DFT results

- CaSn2Te3 in No. 164: r²SCAN+rVV10 calculated E_g (direct) 0.752 eV
- NbMo4CuAl2 in No. 6: HSE12+SOC calculated bandgap energy 0.0 eV
- laitakarite (Bi4Se3), Cl_Se defect (3-fold site), site fraction 1/12: optB88-vdW (remark: doubtful: it includes the strain energy of another functional's geometry) substitution energy E_sub -0.3 eV
- NaCl-type cerium nitride, (110) face, slab thickness = 5.3 Å: PET-OMat-S (machine-learned potential) specific surface energy 1.5 J m⁻²
- Cu4Al3GaO8 in No. 12: r2SCAN (remark: doubtful) hole effective mass (harmonic mean over directions) 4.560 m_e
- Mg2CoRhSi in Pmc21: OFR2 (remark: doubtful: it includes the strain energy of another functional's geometry) excess enthalpy over a mechanical mixture of P4/mbm Mg2Co2Si and P4/mbm Mg2Rh2Si 0.151 meV atom⁻¹
- NbVCu2Ge4 in No. 99, Mo_V defect, site fraction 1/4: PET-OMAD-S (machine-learned potential) substitution energy E_sub 0.2 eV
- AlB2-type zirconium diboride in No. 191, Fe_Zr defect, site fraction 1/8: AM05 (remark: doubtful: it includes the strain energy of another functional's geometry) substitution energy E_sub 4.2 eV
- Zn4SSe3 in No. 121, neutral V_Se defect (site 2 of 2), simulation box of 32 atoms: DD-r²SCANH calculated widest gap in the density of states around E_F 2.786 eV, calculated gap between the highest occupied and lowest unoccupied levels 2.786 eV
- Cs2CoS2F in No. 164, neutral Co_i defect, 24-atom supercell, elemental reference states: BLYP (remark: doubtful: it includes the strain energy of another functional's geometry) defect formation enthalpy ΔH_f 2.1 eV
- Rb2PdF5 in No. 123: r2SCAN unit cell dimension a 6.030 Å, c-axis length 4.222 Å
- In4AlPSb4 in R3m, neutral Sb vacancy (site 3 of 4), 30-atom cell: optPBE-vdW N(E) within ~0.4 eV of E_F 0.157 states/eV per atom